{"formula": "Mg at the Σ19 (331)[1-10] symmetric tilt grain boundary in fcc Cu", "case": "0.9 solute atoms per nm²", "xc": "DFT (r2SCAN)", "remark": "this method missed its lab check", "segregation energy from its most stable site in bulk Cu (negative if bound) (most stable site) [eV]": -0.35}